Computed values

W(110), with half a layer of O in threefold hollows (2×1), etch step *W + *OH + HF(g) → *W-F + H2O(g) (HF turning OH into H2O; once the site has reacted with 1 HF), 1.13 nm² slab cell by r²SCAN+rVV10 => equilibrium length of the newly formed W-F bond in the optimized product structure 1.90 angstrom